[transition-state theory on r2SCAN+rVV10] α-cristobalite SiO2(101) with a single-silanol surface concentration of 4.9 × 10¹⁴ cm⁻², reaction O-GaEt(OH)* + H2O → O-Ga(OH)2* + C2H6 (co-reactant's ligand exchange; following O-H* + GaEt3 → O-GaEt2* + C2H6 and then O-GaEt2* + H2O → O-GaEt(OH)* + C2H6; the grafted Ga is bonded to one O and one OH of the surface), calculated in a cell of 1.63 square nanometers (remark: this method missed its lab check on barriers; a higher saddle may lie on the way): log10 of the first-order rate constant in s⁻¹ for barrier crossing from the adsorbed state at 400 °C = 0.7
[HSE06] hafnium oxide HfO2 (Pca2_1, #29), Sr incorporated on the Hf sublattice, charge -1, spin 1/2, about C1 symmetry, nucleus: Sr with 8 O at 2.32 to 3.04 Å, part of the defect, 2.33 Å from the atom with the most spin (remark: this charge is never the stable one; the electron may be partly the host's own; the isotropic part lacks core polarization): ⁸⁷Sr principal hyperfine coupling constant of smallest magnitude = -12.0 MHz, ⁸⁷Sr hyperfine principal value A_2 (ordered by magnitude) = -12.0 MHz, principal HFCC A(⁸⁷Sr), greatest in magnitude = -33.2 MHz
[r2SCAN ΔSCF on r2SCAN+rVV10 geometries] bare amorphous Al2O3, surface Al atom (bonded to 5 O; 2.5 Å below the adsorbate-free surface's top heavy atom) beside reacted ZnEt2 (split into C2H5Zn (on O) and C2H5 (on Al)), coverage 0.90 per nm² (remark: its lab check passed, but had no case like this; one small patch, and a learned potential made the glass; other products may be lower): Al 2p3/2 CLS relative to the substrate component = 0.50 eV, initial-state term of ΔE_B(Al 2p3/2) relative to the substrate line = 0.40 eV, Al 2p3/2 XPS shift due to final-state effects, measured from the substrate's own peak = 0.10 eV
[HSE06] monoclinic ZrO2 (P21/c), Ag on Zr's site, charge 0, spin 1/2, about C1 symmetry, nucleus: Zr with 7 O at 2.08 to 2.18 Å, 2.08 Å from the atom with the most spin (remark: a lower, rearranged state exists; the isotropic part lacks core polarization): anisotropic component (A∥ − A_iso)/2 of the ⁹¹Zr hyperfine tensor = -0.49 MHz
[RPBE on rescaled r2SCAN geometries] Au (Fm-3m, #225), free-standing (111) slab, 0.71 nm thick,, 3 layers of atoms, upper face decorated with ordered chlorine adatoms (6.8 nm⁻²), J ∥ [10-1], T = 300 K (remark: not checked against measurements; the adsorbed atoms are so close that they probably repel and overlap): Sharvin conductance per unit width = 6.00 G₀/nm, ballistic conductance per unit area = 0.639 ×10¹⁵ S/m², ballistic conductance per unit area relative to bulk = 0.732, bulk-normalized conductivity (CRTA, same τ as bulk) = 0.466, fraction of the adsorbate-free film's ballistic conductance along the same lattice direction = 0.686
[GGA-PBEsol] bare monoclinic WO3(001), band of the symmetric Mo-O stretch of O bonded to Mo and W (one mode per cell) at the reacting site after the step MoO2Cl2 → MoO2Cl* + Cl*, 1.1 nm² cell (remark: not checked against measurements; the product may have lower forms; rough, from few k-points): IR intensity per cell summed over both in-plane directions = 49 km/mol
[r2SCAN+rVV10] otherwise H-covered diamond(001)-2×1, reaction NH3(g) → NH2* + H* (dissociative adsorption) at the two atoms of one dimer (bare C and bare C), 1.01 nm² cell: d_N-C (new bond, final state) = 1.46 Å, d_H-C (new bond, final state) = 1.09 Å
[r²SCAN] 4H-SiC (P63mc) with Zn on 2.78% of the Si sites (1.3×10²¹ cm⁻³), periodic array of neutral dopants, site beside 4 C (hexagonal), at the undoped r2SCAN lattice, site symmetry 3m, no spin-orbit coupling (remark: not checked against measurements; another form is close in energy, and other methods may prefer it; the valence band edge is ill-defined): calculated average energy above E_v of the dopant-induced gap band in the minority-spin channel = 0.44 eV, calculated low-energy edge of the spin-minority impurity band (IB) in the forbidden gap, measured from the VB top = 0.23 eV, calculated energy from the top of the valence band to the top of the minority-spin impurity band within the bandgap = 0.73 eV, in-gap impurity band (IB) occupancy for minority spin = 5 %, Zn contribution to the minority-spin impurity band in the band gap = 17 %, degree of localisation of the minority-spin in-gap impurity band on the atoms neighbouring Zn = 40 %
[TASK] near-interfacial germanium vacancy in a SiO2/Si0.75Ge0.25 heterostructure ((001) orientation, Si0.75Ge0.25 strained to match Si), in the Si0.75Ge0.25, 6.1 Å away from interface 2, site bonded to 1 germanium and 3 silicon atoms (remark: one site in one model; one charge is only metastable; a nearby site is lower; a lower state of another sort isn't counted; the same calculation in HSE06 missed its lab check): defect transition level (+1/0) above E_V of Si0.75Ge0.25 = -0.22 eV
[PBEsol+SOC + Landauer transport] Zn at the Σ5(001) twist GB in fcc Ir, substituted for Ir, areal solute concentration 2.71 atoms/nm² (remark: the same calculation in r2SCAN missed its lab check on pure metals' clean boundaries; may not be converged): increase in resistance-area product over the clean boundary = 0.173 fΩ m², AR = 0.785 fΩ m², R̄ = 60.2 %, area-normalized Landauer conductance = 0.7662 ×10¹⁵ S/m²
[RPBE//rev-vdW-DF2] fluorine transfer from adsorbed SiFCH3 to the Si-terminated HfSi(210) surface (b < c < a setting) to form adsorbed SiCH3: barrier height from the adsorbed reactant to the transition state = 0.11 eV
[GGA-PBEsol] wurtzite AlN (P63mc), W on Al's site, charge +2, 1 unpaired electron (remark: from a small supercell, whose images affect the defect strongly): W–N interatomic distance (2 closest N neighbours) = 1.91 Å, separation between tungsten and its 3rd closest neighbouring nitrogen atom = 1.95 Å, 4th shortest W–N interatomic distance = 1.97 Å
[r2SCAN on HSE06 geometries] 4H-SiC (P63mc), As on Si's site next to vanadium (V, which isn't a vacancy) on Si's site, 4H polytype, charge 0, spin 1, on the hexagonal site of Si and the quasi-cubic site of Si, about Cs symmetry, nucleus: Si with 4 C at 1.85 to 1.91 Å, 3.01 Å from the atom with the most spin (remark: the isotropic part lacks core polarization): Si-29 contact hyperfine constant = -21.2 MHz, A_dip(²⁹Si) (A∥ = A_iso + 2A_dip) = -0.96 MHz
[RPBE//rev-vdW-DF2] N2* → 2 N* on Pt(111) (remark: not checked against measurements): ΔE_rxn (species adsorbed separately) = 1.13 eV
[harmonic transition-state theory on r2SCAN+rVV10//rev-vdW-DF2] SiH2I2* ⟶ SiHI2* + H* on a 8.9 nm⁻² Cl-precovered, Si-terminated IrSi(011) surface (b < a < c), 1.57 nm² of surface per periodic cell (remark: the same calculation in rev-vdW-DF2 missed its lab check on clean surfaces' barriers; only an estimate, as no saddle converged): log10 of the reverse rate constant in s⁻¹ at 300 °C, per site at unit coverages = -8.7, log10 of the unblocked reaction probability per gas-surface encounter at 300 °C (no blocking by the layer) = -10.2
[r²SCAN] an O vacancy with 2 N in place of 2 O beside it near the interface of amorphous Al2O3 on amorphous InGa3Zn2O8, 0.3 Å into the amorphous InGa3Zn2O8 from interface 1 (remark: one site in one model; a metastable level in HSE06; involves a charge at which two N have bonded as N2 or its anion; includes a wider rearrangement of the stack; the same calculation in HSE06 missed its lab check): (+5/+4) charge transition level above the VBM of amorphous InGa3Zn2O8 = 1.36 eV
[HSE06 on r2SCAN geometries] amorphous In-Ga-Zn-O (In:Ga:Zn = 1:3:2), O atom (bonded to 1 In, 1 Ga and 2 Zn; 2.33 Å from the defect) at interstitial H (charge -1; as H on metal; nearest metals In at 1.9 Å, Ga at 1.9 Å, Zn at 2.0 Å, Ga at 3.1 Å and Ga at 3.3 Å) (remark: such values missed their lab check; a learned potential made the glass; usually not the lowest form at this charge): C_Q (e²qQ/h) of ¹⁷O = -1.50 MHz
[rev-vdW-DF2] bare Cu(110), ordered monolayer of the carboxylic acid C19H38O2 (R-COOH → RCOO* + ½ H2, R = octadecyl), 5.58 molecules per nm², 1 per cell (remark: this kind of calculation missed its lab check; such changes were mostly too negative; a thicker slab binds a little more weakly): WF shift vs. uncoated substrate = -0.13 eV
[r²SCAN] monoclinic (P21/c) HfO2 with Si on 6.25% of the cation sites and Ti on 6.25% of the cation sites, stress-free, one quasi-random Hf28Si2Ti2O64 cell (remark: not checked against measurements; a more distorted form of the stress-free monoclinic phase is lower): one third of the trace of the optical dielectric tensor = 4.60
[LDA] Hf0.75Zr0.25O2:Sc (Pca2₁, 12.5% cation-site substitution, 3.12% of O sites vacant for charge balance), zero stress, one Hf21Zr7Sc4O62 special quasirandom structure (SQS) (remark: not checked against measurements; the polar phase is strongly distorted): one third of the trace of the optical dielectric tensor = 5.17
[r²SCAN] V atom inserted into amorphous W64B20N16, inserted into the largest voids, then relaxed, average over sites (remark: a learned potential made the glass): Bader charge of V at the saddle point of the lowest-barrier hop = 1.08 e, Bader volume of V at the transition state of the easiest hop = 9.6 Å³, V magnetic moment at the saddle point of the easiest hop = 0 Bohr magnetons, first-neighbor distance of V at the saddle of the hop with the lowest activation energy = 1.99 Å
[r2SCAN molecular dynamics] rearranged form of amorphous InGaZnO4 with OH, recoil ejection of Zn from the surface, kick along the outward normal to the Zn atom, which has 4 Zn-O bonds to the surface and lies 1.66 Å below the highest atom, 1.16 nm² cell at 0 K, one trajectory after a recoil of 14.99 eV, the departing fragment being the kicked atoms with any ligands that hung on them, less any that have broken away (remark: a learned potential made the glass): out-of-plane kinetic energy of the departing fragment at 8.13 fs = 14.09 eV, out-of-plane kinetic energy of the departing fragment at 16.71 fs = 12.44 eV, out-of-plane kinetic energy of the departing fragment at 24.19 fs = 10.94 eV, out-of-plane kinetic energy of the departing fragment at 33.19 fs = 9.06 eV, out-of-plane kinetic energy of the departing fragment at 43.69 fs = 6.89 eV, out-of-plane kinetic energy of the departing fragment at 55.69 fs = 4.86 eV
[DLPNO-CCSD(T)/CBS//B3LYP-D4 plus ωB97M-V/SMD solvation] Ti-N bond breaking at the oxidized surface of titanium nitride (modeled by the cluster TiF3-NH2) by an aqueous F⁻ etchant, 1 M etchant, 3 more waters treated explicitly, bond from the metal to the incoming group forms first (remark: this method missed its lab check; the metal has fewer neighbors than in many solids, so may react far more easily than its film; the metal may hold too few waters; ωB97M-V's barriers on metals are below measured ones): activation free energy at 25 °C (largest rise from the reactants or any earlier minimum) = 58.4 kJ mol⁻¹, log₁₀(k_TST/s⁻¹) per bond (25 °C, [etchant] = 1 M) = 2.6
[r²SCAN] a-GaZnO (Ga:Zn = 1:5), O atom (bonded to 4 Zn; 3.21 Å from the defect) at an O vacancy holding one H (charge -1; as H on metal; the missing O was bonded to 2 Ga and 1 Zn; nearest metals Ga at 1.6 Å, Zn at 2.0 Å, Ga at 2.9 Å, Zn at 3.0 Å and Zn at 3.3 Å) (remark: not checked against measurements; a learned potential made the glass; metals trap two of the electrons, and in HSE06 such forms are almost never as stable as charge +1; without the cell's charged background, about 0.2 eV higher per unit of positive charge; with the core hole its sign may differ): O 1s binding energy shift in the initial-state approximation, relative to the O mean in the pristine film = 0.22 eV, change in the atom's initial-state O 1s binding energy on introducing the defect = -0.07 eV
[r²SCAN] interstitial Pd in a-SiN:H with 20 at.% H, charge state -1, averaged over the lowest-energy site in each cell (remark: the glass is a bond-switching model; the guest binds to a flaw of the glass in some cells): Bader charge of Pd = -0.33 e, total spin moment M_tot = 1 Bohr magnetons
[harmonic transition-state theory on r2SCAN+rVV10//rev-vdW-DF2] the reaction Mo(PF3)6* → Mo(PF3)5* + PF3* on Mo(110) precovered with 8.0 CO per nm², 1.75 nm² cell (remark: the same calculation in rev-vdW-DF2 missed its lab check on clean surfaces' barriers; may be too fast, as any rise to the separated fragments isn't counted): log₁₀ of the forward rate constant k_f (s⁻¹) at 200 °C = -4.3, log₁₀ of the forward rate constant k_f (s⁻¹) at 300 °C = -1.2, log₁₀ of the forward rate constant k_f (s⁻¹) at 400 °C = 1.1, log10 of the unblocked reaction probability per gas-surface encounter at 300 °C (no blocking by the layer) = -12.9
[RPBE on r2SCAN geometries] Na substituting for Zr in amorphous Cu50Zr50, averaged over the different sites (remark: not checked against measurements; a learned potential made the glass; only 1 site gave a value): energy of substitution with Na and Zr chemical potentials taken from the bulk elements = 1.58 eV
[r2SCAN ΔSCF] amorphous In-Ga-Zn-O (In:Ga:Zn = 2:3:1), In atom (with a share of the trapped electrons; neighbours O at 2.19, 2.19, 2.32 and 2.42 Å; nearest metal Ga at 2.59 Å; 1.88 Å from the defect) at an O vacancy (charge 0; the missing O was bonded to 2 In, 1 Ga and 1 Zn; nearest metals In at 1.9 Å, Ga at 2.2 Å, Zn at 2.4 Å, In at 2.8 Å and Ga at 3.5 Å) (remark: not checked against measurements; a learned potential made the glass): ΔBE(In 3d) relative to the In mean in the defect-free film = -0.19 eV
[r2SCAN + Landauer transport] Mn-for-Al substitution at the Σ7 [-111] (321) symmetrical tilt GB of NiAl (CsCl prototype), areal solute density 1.09 atoms/nm² (remark: this method missed its lab check on pure metals' clean boundaries; what a magnetic solute adds depends strongly on the functional; may not be converged): AR_↑ = 1.41 fΩ m², specific resistance of the spin-down channel = 1.67 fΩ m²
[DD-PBE0 on HSE06 geometries] monoclinic Ga2O3, Fe-Al pair (Fe_Ga–Al_Ga), charge +1, spin 2, on the Ga site with 6 O at a mean 2.00 Å and the Ga site with 6 O at a mean 2.00 Å, about C1 symmetry, nucleus: Al with 6 O at 1.87 to 1.99 Å, part of the defect, 3.07 Å from the atom with the most spin (remark: the ground state is unsure): e²qQ/h of ²⁷Al = 5.28 MHz, site spin magnetisation (Voronoi-cell integration) = 0.003 electrons
[r2SCAN+rVV10] antiparallel bilayer of GaSe-type AlSe on ZrS2 midway between AbC AccA and AbC BaaB stacking, sites labeled bottom to top, uppercase for anions and lowercase for cations, strained to the same lattice parameter (remark: not checked against measurements): energy relative to AbC AccA stacking = 17.80 meV per unit cell, vertical separation between the closest atomic planes of neighboring layers = 3.294 Å, potential step (top vacuum minus bottom vacuum) = 75.5 mV
[LDA] o-Hf0.5Zr0.5O2 (Pca2₁, polar), (101)-oriented film at 0% epitaxial strain, biaxial, one Hf16Zr16O64 special quasirandom structure, uniform switching through the t-phase (remark: the same calculation in r2SCAN+rVV10 missed its lab check; real films switch at far lower fields): intrinsic E_c from the steepest slope of the path (forward) = 15.2 MV/cm, E_c,int from the path's maximum slope, backward direction = 15.1 MV/cm